{"compound": "Ni4GaAlSn2", "space_group": "Pmmm", "method": "DFT (LDA)", "remark": "doubtful: it includes the strain energy of another functional's geometry", "formation energy [eV per atom]": -0.20}